Simulation summary

Ge1 Li2 Zn1 [F-43m], r2SCAN-optimized structure | HSE06 | calculated bandgap: 0.36 eV
B3 Cd4 Gd1 O10 [Cm] | HSEsol | calculated bandgap: 3.70 eV